{"formula": "ordered Cd₀.₈Hg₀.₂Se₀.₂Te₀.₈", "sg": "P1, triclinic", "xc": "PBEsol", "mixing energy relative to Cd₅SeTe₄ and Hg₅SeTe₄ in the I4̄ structure [meV per atom]": 3.694}